MgGa5AlN2P5 (space group P1), far pair by r²SCAN -> lattice constant a 6.341 Å, lattice constant b 7.194 Å, lattice constant c 11.88 Å, shortest distance between the two Mg atoms 5.416 Å
orthorhombic InAl2N3 (space group Imm2, No. 44) by GGA-PBEsol -> volume 12 Å³/atom
rhombohedral Lu2O3(0001) (space group R-3c, No. 167), slab thickness = 7.4 Å by HISS -> ionization potential 5.3 eV
chalcopyrite CuAlS2, Pb_Al, 1 out of 8 by HSE (remark: doubtful: it includes the strain energy of another functional's geometry) -> substitution energy 3.6 eV
cubic Y2PdGa(110) (space group Fm-3m, No. 225), slab thickness = 7.4 Å by r²SCAN -> mean distance to the nearest neighbour 2.966 Å, distance between the film's outermost nuclei 5.414 Å, shortest distance between two atoms 2.783 Å
orthorhombic Ti5Ga2Sn (space group Fmmm, No. 69), Ge_Sn, 1 out of 4 by r²SCAN -> density of states within about 0.4 eV of the Fermi level 1.161 states/eV per atom
tetragonal TaNi (space group P4/mmm, No. 123), Ta_Ni^0, supercell size: 32 atoms, chemical potential limit: Ni-rich by MACE-MPA-0 (machine-learned potential) -> formation energy 1.5 eV
tetragonal Ti2Ta2Co (space group I4/mmm, No. 139), Ta_Co^0, 25 atoms per supercell by r²SCAN -> density of states within about 0.4 eV of the Fermi level 1.019 states/eV per atom, spin polarisation near the Fermi level 5.39 %, net spin moment of the cell 0.803 μB, largest spin moment on one atom 1.082 μB
UOS (space group P4/nmm) by GGA-PBEsol -> lattice constant a 3.740 Å, lattice constant c 6.620 Å [measured: a = 3.841, c = 6.694 Å]
orthorhombic SrAg5Se4(100) (space group Immm, No. 71), slab thickness = 8.4 Å by LDA (remark: doubtful: it includes the strain energy of another functional's geometry) -> surface energy 0.6 J/m2
cubic Ca2Nb2O7 (space group Fd-3m, No. 227), Sn_Nb, 1 out of 8 by r²SCAN -> net spin moment of the cell 1 μB, largest spin moment on one atom 0.248 μB
rhombohedral Ta12Cr(10-11) (space group R-3m, No. 166), slab thickness = 9.2 Å by r2SCAN+SOC (remark: doubtful: it includes the strain energy of another functional's geometry) -> surface energy 2.6 J/m2
CaZn11 (space group I41/amd) by r2SCAN+D3(BJ)-ATM -> density of states within about 0.4 eV of the Fermi level 0.179 states/eV per atom
Mo5Se8Te2, Te_Se^0 (site 4 of 8) in a sheet, 30 atoms per supercell by GGA-PBEsol (remark: doubtful) -> ionization potential 5.1 eV
orthorhombic ScNbO4 (space group Pnc2, No. 30), Sb_Nb, 1 out of 8 by HSE (remark: doubtful: it includes the strain energy of another functional's geometry) -> substitution energy 5.0 eV
trigonal CoAuSn2 (space group P-3m1, No. 164), Cu_Au, doped with 25% copper by r²SCAN -> lattice constant a 4.075 Å, lattice constant c 5.257 Å, mean distance from the doped site to its 8 nearest neighbours 2.718 Å, change in volume per atom -1.785 %
trigonal Sc2C (space group P-3m1, No. 164), La_Sc, 1 out of 18 by r2SCAN+D3(BJ)-ATM+SOC -> substitution energy 1.1 eV
hexagonal IrRhZn4Si2(11-20) (space group P-6m2, No. 187), slab thickness = 8.1 Å by GGA-PBEsol -> theoretical band gap 0.0 eV
In4PAs2Sb (space group I-42m) by GGA-PBEsol -> elastic constant C44 34.49 GPa, Poisson's ratio (Hill average) 0.295, Vickers hardness (empirical estimate) 3.899 GPa, longitudinal speed of sound in a polycrystal 4.029 km/s, transverse speed of sound in a polycrystal 2.173 km/s, elastic Debye temperature 235.3 K
orthorhombic Mg4La2PtAg(010) (space group Amm2, No. 38), slab thickness = 8.8 Å by PET-OMat-S (machine-learned potential) -> surface energy 0.8 J/m2
GdTe3 (space group Cmcm), sheet, 2 layers by rVV10 -> magnetic moment 1.7 μB/atom
BaAuGe, (11-20) slab, thickness t ≈ 9 Å (ordered-cell indices), Sr substitution at the outermost Ba sites by r²SCAN -> work function 3.6 eV
rhombohedral SrPdZnGa (space group R3m, No. 160), Pd_Ga^0, vs. pure elements, 32 atoms/cell by r²SCAN -> formation energy -0.1 eV
monoclinic Al6P5Sb (space group C2, No. 5) by GGA-PBEsol -> lowest optical phonon at the zone centre (negative if imaginary) 93.35 cm⁻¹